When AlIn2P3 in P3m1 is calculated with r2SCAN (remark: doubtful: it includes the strain energy of another functional's geometry), the E_form is -0.47 eV per atom.

We ran PBE on a silicon dopant on a nitrogen site (Si_N) in Sc3NTe3 in P-62m (on 1 of 4 sublattice sites) (remark: doubtful: it includes the strain energy of another functional's geometry) and found that its substitution energy is 3.32 eV.

We ran PBE on Li3NaH4 in Pm-3m and found that its atomic volume is 9.8 Å^3/atom.

We ran PBE+D3(BJ) on a nanosheet of MoWS4 in Pmmn (thickness of 2 layers) and found that its cleaving energy is 0.56 J m-2.

When ilmenite-type cadmium metastannate (0001) (5.0 Å thick film) is calculated with PBE+D3 (remark: doubtful: it includes the strain energy of another functional's geometry), the surface energy σ is 0.85 J m-2.

We ran PBEsol+D3(BJ) on a nanosheet of Sb3GaSeS3Te2 in Cm (1L nanosheet) and found that its m_e* is 0.30 m_e.

We ran PBEsol on In6Ga6P9Sb2As in Pm and found that its atomic volume is 24.1 Å^3/atom.

When a neutral Zn vacancy in MgZnSe2 in P3m1 (36-atom cell, from the pure elements) is calculated with LDA (remark: doubtful: it includes the strain energy of another functional's geometry), the ΔE_f is 3.73 eV.

We ran PBEsol on a zinc dopant on an indium site (Zn_In) (site 1 of 3) in GaIn3O6 in R3 (on 1 of 12 sublattice sites) (remark: doubtful) and found that its net spin magnetization integrated over the cell is 1 μ_B.

When a film, in (001) orientation, of hafnium oxide (thickness of about 8 Å, with substitution of the outermost Hf by V) is calculated with PBE, the EA is 4.06 eV.

We ran r²SCAN+rVV10 on ReMo3Te8 in Pmm2 and found that its cell parameter a is 3.498 Å, its b is 14.27 Å and its cell length c is 6.154 Å.

We ran PBE on a silicon dopant on a gallium site (Si_Ga) (site 2 of 2) in AlGaScN3 in P3m1 (on 1 of 6 sublattice sites) and found that its substitution energy is 0.05 eV.

When a sheet of HfNCl in R-3m (2 layers) is calculated with MACE-MPA-0+D3(BJ) (machine-learned potential), the cleaving energy is 0.38 J m-2.

We ran r2SCAN on MoTiP2 (010) in Imm2 (6.6 Å thick film) and found that its electron work function is 4.38 eV.

We ran r2SCAN on ZrTiNb2B8 in Cmmm and found that its mass density is 6.110 g/cm³, its average nearest-neighbor distance is 1.994 Å, its cell parameter a is 6.200 Å, its b is 10.75 Å, its cell length c is 3.356 Å and its average distance d_avg from Nb to the 12 nearest atoms is 2.455 Å.

We ran PBE on a neutral ruthenium vacancy (V_Ru) in PtRuGeSi in P21 (simulation box of 32 atoms) and found that its calculated energy of the lowest unoccupied state relative to the highest occupied state is 0.000 eV.

As measured, TiO2 (rutile, P42/mnm) has a mean surface energy of 2.2 J/m² (anhydrous surface). When a (100) slab of titanium dioxide(B) (5.8 Å thick film) is calculated with MACE-MPA-0 (machine-learned potential), the surface energy σ is 0.35 J m-2.

When Cd substituting for Au in SrAuSi3 in I4mm (under +0.75% of biaxial strain in the (001) plane (on the ordered crystal's own axes), 1 in 9) is calculated with WC (remark: doubtful: it includes the strain energy of another functional's geometry), the substitution energy is 1.28 eV.

We ran WC on a neutral zinc vacancy (V_Zn) in ZnAu in P63/mmc (32-site supercell, μ_Au at the Au-rich limit) (remark: doubtful: it includes the strain energy of another functional's geometry) and found that its ΔE_f is 1.02 eV.

We ran PBE on spinel magnesium gallate in Fd-3m and found that its atomic volume is 10.8 Å^3/atom.

We ran PBE on a gold dopant on a palladium site (Au_Pd) (site 1 of 3) in NiPd5 in P-3m1 (on 1 of 20 sublattice sites) and found that its cell parameter a is 2.774 Å, its cell length c is 13.36 Å, its average bond length at the dopant site (12 nearest neighbors) is 2.805 Å and its relative change in mean atomic volume is 0.714 %.

When a tin dopant on a vanadium site (Sn_V) in sulvanite VCu3S4 in P-43m (on 1 of 4 sublattice sites) is calculated with PBE, the cell parameter a is 5.492 Å, the average bond length at the dopant site (4 nearest neighbors) is 2.419 Å and the relative change in mean atomic volume is 3.145 %.

We ran BLYP on the (11-20) surface of Co2AsI in P-6m2 (9.0 Å film) and found that its electron work function is 4.09 eV.

We ran PBE on the (100) surface of orthorhombic ZnSiN2 in Pna21 (7.9 Å film) and found that its VBM depth below vacuum is 5.55 eV.